Computed values

Q: What does transition-state theory on r²SCAN+rVV10 with PBEsol's prefactor give for a single Ru adatom at a B step (with a triangular microfacet) of Ru(0001), with Ge in every third edge site (remark: this method missed its lab check on barriers; the adatom is metastable, as it's lower once it enters or rearranges the surface; the program warned about an electronic state; functionals disagree on its spin; the slab's magnetism may be an artefact; the added element's arrangement is assumed)?
A: The hop-over (roll-over) step-descent rate per path at 25 °C is 950 s⁻¹, the hop-over (roll-over) step-descent rate per path at 100 °C is 75000 s⁻¹, the hop-over (roll-over) step-descent rate per path at 250 °C is 1.1e+07 s⁻¹ and the hop-over (roll-over) step-descent rate per path at 400 °C is 1.8e+08 s⁻¹.

Q: What does transition-state theory on r²SCAN+rVV10 give for a single Ir adatom at an A-type step on Ir(111) with In in every other edge site (remark: this method missed its lab check on barriers; the adatom is metastable, as it's lower once it enters or rearranges the surface; the added element's arrangement is assumed)?
A: The hop-over (roll-over) step-descent rate per path at 25 °C is 3.4e-06 s⁻¹, the hop-over (roll-over) step-descent rate per path at 100 °C is 0.013 s⁻¹, the hop-over (roll-over) step-descent rate per path at 250 °C is 150 s⁻¹ and the hop-over (roll-over) step-descent rate per path at 400 °C is 26000 s⁻¹.

Task: estimate the transition-state theory on PBEsol with r²SCAN+rVV10's prefactor result for an isolated Rh atom adsorbed at the B-type ledge of Cu(111) (triangular microfacet geometry) (remark: the same calculation in r2SCAN+rVV10 missed its lab check on barriers; the adatom is metastable, as it's lower once it enters or rearranges the surface).
Answer: hop-over (roll-over) step-descent rate per path at 25 °C 6.6e-06 s⁻¹, hop-over (roll-over) step-descent rate per path at 100 °C 0.022 s⁻¹, hop-over (roll-over) step-descent rate per path at 250 °C 230 s⁻¹ and hop-over (roll-over) step-descent rate per path at 400 °C 39000 s⁻¹

Q: What does transition-state theory on r²SCAN+rVV10 with PBEsol's prefactor give for a single Rh adatom at an A-type step on Rh(111) with Ag in every other edge site (remark: this method missed its lab check on barriers; the adatom is metastable, as it's lower once it enters or rearranges the surface; the program warned about an electronic state; the slab's magnetism may be an artefact; the added element's arrangement is assumed)?
A: The hop-over (roll-over) step-descent rate per path at 25 °C is 7.1e-08 s⁻¹, the hop-over (roll-over) step-descent rate per path at 100 °C is 0.00059 s⁻¹, the hop-over (roll-over) step-descent rate per path at 250 °C is 18 s⁻¹ and the hop-over (roll-over) step-descent rate per path at 400 °C is 5300 s⁻¹.

Task: estimate the transition-state theory on RPBE with r²SCAN+rVV10's prefactor result for an isolated Mo adatom at an W-alloyed close-packed step edge on Mo(110) (W in alternate edge sites) (remark: the same calculation in r2SCAN+rVV10 missed its lab check on barriers; the added element's arrangement is assumed).
Answer: hop-over (roll-over) step-descent rate per path at 25 °C 2.2e-14 s⁻¹, hop-over (roll-over) step-descent rate per path at 100 °C 3.7e-09 s⁻¹, hop-over (roll-over) step-descent rate per path at 250 °C 0.0034 s⁻¹ and hop-over (roll-over) step-descent rate per path at 400 °C 6.7 s⁻¹

Q: What does transition-state theory on r²SCAN+rVV10 give for a single Al adatom at an A-type step on Al(111) with Si in every other edge site (remark: this method missed its lab check on barriers; the adatom is metastable, as it's lower once it enters or rearranges the surface; the added element's arrangement is assumed)?
A: The hop-over (roll-over) step-descent rate per path at 25 °C is 6.6e+06 s⁻¹, the hop-over (roll-over) step-descent rate per path at 100 °C is 1.1e+08 s⁻¹, the hop-over (roll-over) step-descent rate per path at 250 °C is 2.7e+09 s⁻¹ and the hop-over (roll-over) step-descent rate per path at 400 °C is 1.6e+10 s⁻¹.